First-principles data

(11-20) rhombohedral Fe2Co3Ni2 surface (R3m, rhombohedral), film thickness 4.9 Å by optPBE-vdW => WF 4.52 eV
(11-20) rhombohedral Sn2Ge3Se2Te3 surface (R3m, rhombohedral), film thickness 6.3 Å by HISS => theoretical smallest valence-to-conduction band gap at the same k-point 1.213 eV
(10-10) hexagonal CaVGe3 surface (P6_3/mmc, hexagonal), film thickness 15.9 Å by HSE06 => theoretical VBM–CBM gap 0.00 eV
Sn3Ge8Si3 (P1), In substituting for Si (next to 4 Ge), 1 in 6 by r2SCAN => substitution energy E_sub 0.09 eV
rhombohedral Mg4Rh2AuCu (R-3m, rhombohedral), V_Mg⁰ (8-fold site), 32-atom simulation cell, with respect to the elemental phases by r2SCAN => E_f 2.30 eV
Nb2In5, slab model of the (100) surface, ~10 Å thick by HSEsol => theoretical VBM–CBM gap 0.00 eV
tetragonal La2RuIrP2O2 (P-4m2, tetragonal), V_O⁰ (site 2 of 2), 32-atom simulation cell, with respect to the elemental phases by MACE-MPA-0 (machine-learned potential) => E_f 4.87 eV
tetragonal Ti3Mo2Zn (P4/mmm, tetragonal) by rMS-RPBEl (remark: doubtful: it includes the strain energy of another functional's geometry) => formation energy -0.14 eV atom⁻¹
PtCu3 (Pm-3m) by vdW-DF2 => near-Fermi-level density of states (DOS, window half-width ≈ 0.4 eV) 0.475 states/eV per atom
Si3CGe2 (P3m1), Sn substituting for Ge (site 1 of 2), 1 in 8 by r²SCAN+rVV10 (remark: doubtful: it includes the strain energy of another functional's geometry) => substitution energy E_sub 1.23 eV
Mg4Zn4S7Se (Pm), neutral Zn vacancy (site 3 of 4), 32-atom cell by r2SCAN => total spin moment per cell 2 Bohr magnetons, largest on-site spin moment 0.363 Bohr magnetons
orthorhombic Rb2ZrBr3Cl3 (Fmm2, orthorhombic) by PBEsol => atomic volume 31.1 Å³ per atom
MnAlB (P2/m) by TM => near-Fermi-level density of states (DOS, window half-width ≈ 0.4 eV) 0.471 states/eV per atom
(100) orthorhombic Sc2S2Se surface (Immm, orthorhombic), film thickness 11.1 Å by PBEsol => ionization potential 5.11 eV
(0001) hexagonal Pd3Ni surface (P6_3/mmc, hexagonal), film thickness 4.4 Å by r2SCAN => net magnetic moment μ 0.54 μ_B/atom
rhombohedral Hf2Te3 (R-3, rhombohedral), V_Hf⁰ (8-fold site), 30 atoms/cell by HSE06 => near-Fermi-level density of states (DOS, window half-width ≈ 0.4 eV) 0.334 states/eV per atom